{"compound": "α-quartz SiO2", "system": "point defect Tc_Si, spin-2 center in the -1 charge state, symmetry close to C2", "method": "HSE06 hybrid DFT", "total oxygen spin population [electrons]": 0.68, "total silicon spin population [electrons]": 0.05, "total technetium spin population [electrons]": 3.27}
{"compound": "rutile TiO2", "system": "point defect Pt_Ti, charge -1, spin 1/2, about D2h symmetry", "method": "r2SCAN on HSE06 geometries", "total oxygen spin population [electrons]": 0.11, "total platinum spin population [electrons]": 0.38, "total titanium spin population [electrons]": 0.52}
{"compound": "monoclinic ZrO2", "space_group": "P21/c", "system": "Y on Zr's site next to a vacancy of O, charge 0, spin 1/2, on the O site with 3 Zr at a mean 2.09 Å, about C1 symmetry", "method": "PBEsol on HSE06 geometries", "total oxygen spin population [electrons]": 0.31, "total yttrium spin population [electrons]": 0.14, "total zirconium spin population [electrons]": 0.55}
{"compound": "cubic Y2O3", "space_group": "Ia-3", "system": "Zr on Y's site next to Zr on Y's site, charge -1, spin 1/2, on the Y site with 6 O at a mean 2.28 Å and the Y site with 6 O at a mean 2.28 Å, about C1 symmetry", "method": "PBEsol on HSE06 geometries", "total oxygen spin population [electrons]": 0.36, "total yttrium spin population [electrons]": 0.23, "total zirconium spin population [electrons]": 0.41}
{"compound": "antiferrodistortive SrTiO3", "system": "point defect Tc_Ti, q = -1, S = 1, near-C2h point group", "method": "HSE06 hybrid DFT", "remark": "some of the distortion may be the host's own", "total oxygen spin population [electrons]": 0.47, "total strontium spin population [electrons]": 0.00, "total technetium spin population [electrons]": 1.72, "total titanium spin population [electrons]": -0.18}